Calculated properties

Crystal  Symmetry  System  Functional  Result
MgBi2  C2/m  (001) surface, 8.6 Å film  r2SCAN  workfunction 4.23 eV
Ni$_2$V$_2$Ba$_2$AsP$_3$  C2  -  PBEsol  cell volume per atom 19.1 Å3/atom